Computed values

Calculations on tetragonal LaBi$_{2}$O$_{4}$Br in P4/mmm (-0.8% uniaxial strain parallel to [100]) with DFT-PBEsol yield a lowest optical phonon at the zone centre (negative if imaginary) of 52.88 cm⁻¹, a mean electronic relative permittivity of 6.194 and a long-wavelength refractive index (mean over directions) of 2.489. With DFT-PBEsol, we obtain for corundum V$_{2}$O$_{3}$ ((10$\bar{1}$0) plane strained biaxially by -3%) a lowest optical phonon at the zone centre (negative if imaginary) of 202.5 cm⁻¹. Calculations on monoclinic Na$_{2}$SbInTe$_{4}$ in P2/m with MACE-MPA-0 (machine-learned potential) yield a lowest optical phonon at the zone centre (negative if imaginary) of 33.15 cm⁻¹. With PET-OMat-S (machine-learned potential), we obtain for MnGaAl2 in I4/mmm a lowest optical phonon at the zone centre (negative if imaginary) of 152.0 cm⁻¹.